Simulation summary

Formula	Method	Result
N(CH3)2* + H2O* → HN(CH3)2* + OH* on Mo(111)	rev-vdW-DF2	O-H bond length in the transition state (breaking bond) 1.14 Å; transition-state N–H distance for the bond being formed 1.41 Å; modulus of the imaginary harmonic frequency of the transition structure on a rigid slab 479 cm⁻¹; q_ads(TS), net Bader charge -0.63 e; ZPVE correction to the forward barrier height -0.07 eV
*CCOH → *CCO + *H over Ru(10-11)	rev-vdW-DF2	O-H bond length in the transition state (breaking bond) 1.35 Å; modulus of the imaginary harmonic frequency of the transition structure on a rigid slab 1516 cm⁻¹; q_ads(TS), net Bader charge -0.79 e; ZPVE correction to the forward barrier height -0.22 eV